Calculated properties

* HfNb2O5 (space group P-1): r2SCAN E_f -3.00 eV/atom